Computed values

r2SCAN+rVV10 gives alpha-Al₂O₃ (0001) bearing 15.3 bridging OH per nm², with 10.2 OH per nm² replaced by Br (1.37 nm² cell) (remark: a rebuilt layer, which a real surface needn't reach) a mean length of the intact back bonds to O after the modification (surface Al bonded to 1 Br of the added atoms) of 1.836 Å.